{"compound": "AlInAg6", "space_group": "R-3", "system": "neutral vacant In site (VIn), pure-element reservoirs, 32-atom supercell", "method": "DFT-r2SCAN", "remark": "doubtful", "formation energy E_f [eV]": 1.21}
{"compound": "AlLaGeO5", "space_group": "C2/c", "system": "neutral vacant Ge site (VGe), pure-element reservoirs, 48-atom supercell", "method": "DFT-PBEsol", "formation energy E_f [eV]": 7.09}
{"compound": "TaCo7", "space_group": "Fm-3m", "system": "neutral Ta vacancy, 32-atom cell, Ta-rich", "method": "DFT-r2SCAN", "formation energy E_f [eV]": 1.44}
{"compound": "Sn5InNi3", "space_group": "P6/mmm", "system": "neutral vacant Sn site (VSn) (next to 6 Ni), pure-element reservoirs, 27-atom supercell", "method": "DFT-r2SCAN", "formation energy E_f [eV]": 2.13}
{"compound": "MoW3Si2C6", "space_group": "P3m1", "system": "neutral vacant W site (VW) (site 2 of 3), pure-element reservoirs, 48-atom supercell", "method": "DFT-HSE06", "remark": "doubtful: it includes the strain energy of another functional's geometry", "formation energy E_f [eV]": 2.06}
{"compound": "AlCu3Ca4", "space_group": "Pmm2", "system": "neutral vacant Al site (VAl), pure-element reservoirs, 32-atom supercell", "method": "PET-OMat-S (machine-learned potential)", "formation energy E_f [eV]": 0.68}
{"compound": "AlCo2Ta2Sb", "space_group": "I-42d", "system": "neutral vacant Al site (VAl), pure-element reservoirs, 24-atom supercell", "method": "MACE-MPA-0 (machine-learned potential)", "formation energy E_f [eV]": 3.49}
{"compound": "BiCaBaBr", "space_group": "R-3m", "system": "neutral Br-on-Bi antisite defect (BrBi), pure-element reservoirs, 32-atom supercell", "method": "DFT-PBEsol", "formation energy E_f [eV]": 0.40}
{"compound": "ZrPbK2Se4", "space_group": "P2/m", "system": "neutral native Se interstitial (Se_i), pure-element reservoirs, 32-atom supercell", "method": "DFT-HSE06", "remark": "doubtful: it includes the strain energy of another functional's geometry", "formation energy E_f [eV]": 1.24}
{"compound": "AlGa3N4", "space_group": "I-42m", "system": "neutral Al-on-Ga antisite defect (AlGa) (site 1 of 2), pure-element reservoirs, 32-atom supercell", "method": "SCAN", "remark": "doubtful: it includes the strain energy of another functional's geometry", "formation energy E_f [eV]": -2.10}
{"compound": "AlNb2", "space_group": "I4/mcm", "system": "neutral vacant Al site (VAl), supercell of 24 atoms, under niobium-rich conditions", "method": "MS-B86bl", "formation energy E_f [eV]": 2.61}
{"compound": "Ga3As2Sb", "space_group": "R3", "system": "neutral Ga-on-As antisite (site 1 of 2), 24-atom cell, from the pure elements", "method": "PET-OMat-S (machine-learned potential)", "formation energy E_f [eV]": 1.53}
{"compound": "Cu4Ta5Ge4", "space_group": "P-1", "system": "neutral interstitial N atom (N_i), pure-element reservoirs, 26-atom supercell", "method": "DFT-PBEsol", "remark": "doubtful: it relaxed to a cell whose proportions differ from the given one's by over 8%", "formation energy E_f [eV]": -0.69}
{"compound": "GaRh7", "space_group": "Fm-3m", "system": "neutral interstitial B atom (B_i), supercell of 32 atoms, under gallium-rich conditions", "method": "DFT-r2SCAN", "remark": "doubtful", "formation energy E_f [eV]": 0.27}
{"compound": "Hf3CrAl3Ge2", "space_group": "P31m", "system": "neutral Hf vacancy, 27-atom cell, from the pure elements", "method": "DFT-PBEsol", "formation energy E_f [eV]": 2.47}
{"compound": "BiTl2ScS4", "space_group": "P2/m", "system": "neutral S-on-Bi antisite defect (SBi), pure-element reservoirs, 32-atom supercell", "method": "GAM", "remark": "doubtful: it includes the strain energy of another functional's geometry", "formation energy E_f [eV]": 2.38}
{"compound": "AlCuCr", "space_group": "P4/nmm", "system": "neutral Al-on-Cu antisite defect (AlCu), pure-element reservoirs, 24-atom supercell", "method": "r²SCAN+rVV10", "formation energy E_f [eV]": 0.34}
{"compound": "PbSrNa2Cl6", "space_group": "R3", "system": "neutral interstitial H atom (H_i), pure-element reservoirs, 40-atom supercell", "method": "r²SCAN+rVV10", "remark": "doubtful: it includes the strain energy of another functional's geometry", "formation energy E_f [eV]": 2.78}
{"compound": "TiHfSi4", "space_group": "Pmma", "system": "neutral vacant Si site (VSi) (site 1 of 4), pure-element reservoirs, 48-atom supercell", "method": "DFT-HSE06", "remark": "doubtful: it includes the strain energy of another functional's geometry", "formation energy E_f [eV]": 0.56}
{"compound": "HfAuAl", "space_group": "F-43m", "system": "neutral Hf-on-Al antisite, 48-atom cell, from the pure elements", "method": "AM05", "remark": "doubtful: it includes the strain energy of another functional's geometry", "formation energy E_f [eV]": 2.77}
{"compound": "AlHf3N2", "space_group": "P63/mmc", "system": "neutral Al-on-Hf antisite defect (AlHf) (6-fold site), pure-element reservoirs, 48-atom supercell", "method": "r²SCAN+D3(BJ)-ATM", "formation energy E_f [eV]": 2.53}
{"compound": "Mo6Nb5Ti", "space_group": "Immm", "system": "neutral Ti-on-Mo antisite defect (TiMo) (next to 7 Nb and 1 Ti), pure-element reservoirs, 24-atom supercell", "method": "r²SCAN+SOC", "remark": "doubtful: it includes the strain energy of another functional's geometry", "formation energy E_f [eV]": 0.16}
{"compound": "Mn3Ta2Ge", "space_group": "R-3m", "system": "neutral vacant Ge site (VGe), pure-element reservoirs, 24-atom supercell", "method": "DFT-r2SCAN", "formation energy E_f [eV]": 3.67}
{"compound": "Al8NiZr2", "space_group": "P4/mmm", "system": "neutral vacant Al site (VAl) (site 2 of 3), pure-element reservoirs, 33-atom supercell", "method": "PET-MAD-S 1.6 (machine-learned potential)", "formation energy E_f [eV]": 1.39}
{"compound": "ZnAg7Au3", "space_group": "P3", "system": "neutral Zn-on-Ag antisite defect (ZnAg) (next to 9 Ag and 3 Au), pure-element reservoirs, 33-atom supercell", "method": "DFT-HSE06", "remark": "doubtful: it includes the strain energy of another functional's geometry", "formation energy E_f [eV]": -0.31}
{"compound": "MnB2TiO6", "space_group": "R-3", "system": "neutral Ti-on-Mn antisite, 40-atom cell, from the pure elements", "method": "DFT-PBEsol", "formation energy E_f [eV]": -2.18}
{"compound": "SnCuAg2Se4", "space_group": "I-4", "system": "neutral native Ag interstitial (Ag_i), pure-element reservoirs, 32-atom supercell", "method": "DFT-PBEsol", "formation energy E_f [eV]": 0.28}
{"compound": "Zn6S5Se", "space_group": "C2", "system": "neutral S vacancy (site 3 of 3), 36-atom cell, from the pure elements", "method": "PBEsol+D3", "remark": "doubtful: it includes the strain energy of another functional's geometry", "formation energy E_f [eV]": 4.40}
{"compound": "Ti2IrNiCu2Al2", "space_group": "P-4m2", "system": "neutral Ni-on-Cu antisite (site 2 of 2), 32-atom cell, from the pure elements", "method": "r²SCAN+rVV10", "formation energy E_f [eV]": -0.45}
{"compound": "SnSr4O6", "space_group": "R-3c", "system": "neutral vacant Sr site (VSr) (6-fold site), pure-element reservoirs, 44-atom supercell", "method": "r²SCAN+rVV10", "remark": "doubtful: it includes the strain energy of another functional's geometry", "formation energy E_f [eV]": 8.02}
{"compound": "CrTi3C4", "space_group": "R-3m", "system": "neutral vacant C site (VC) (next to 3 Cr and 3 Ti), pure-element reservoirs, 32-atom supercell", "method": "r²SCAN+rVV10", "remark": "doubtful: it includes the strain energy of another functional's geometry", "formation energy E_f [eV]": 0.36}
{"compound": "Zn2ZrHf", "space_group": "P4/mmm", "system": "neutral interstitial C atom (C_i), pure-element reservoirs, 32-atom supercell", "method": "vdW-DF-cx", "remark": "doubtful: it includes the strain energy of another functional's geometry", "formation energy E_f [eV]": 0.05}